Calculated properties

We ran GGA-PBEsol on Ge3Sn in P3m1 and found that its density of electronic states g(E) within roughly 0.4 eV on either side of the Fermi level is 0.132 states/eV per atom.
We ran GGA-PBEsol on InGa₂AsSb₂ in P3m1 and found that its mean atomic volume is 28.5 Å3/atom.
When the lithium cadmium boride LiCdB₂ in P-6m2 (3 + 3 superlattice) is calculated with GGA-PBE, the density of electronic states g(E) within roughly 0.4 eV on either side of the Fermi level is 0.176 states/eV per atom.
When an atomically thin sheet of gallium(III) antimonide (GaSb) (two layers, parallel, Sb over Ga) is calculated with rev-vdW-DF2, the density of electronic states g(E) within roughly 0.2 eV on either side of the Fermi level is 0.406 states/eV per atom and the binding energy per unit area between the two layers is 0.454 J/m^2.